r²SCAN predicts that KLaSn₂O₆ in I4̄2m, tetragonal (-1% (001) biaxial strain) has a computed bandgap energy of 2.57 eV.

HSE06+D3 gives HgInTeI in P3m1, trigonal (-0.8% (0001) biaxial strain) a lattice strain perpendicular to the (0001) planes of 0.714 %.

GGA-PBEsol gives Np₂Te₅ in P4₂/nmc, tetragonal (ε = +1.5% along [110], all other strain components zero) (remark: doubtful: the k-mesh, or the interpolation on it, may be too coarse) a largest local spin magnetic moment μ_spin of 3.454 Bohr magnetons.

PET-OMat-S (machine-learned potential) gives Ti₅VRhNi in Pmm2, orthorhombic a volume per atom of 15.0 A^3/atom.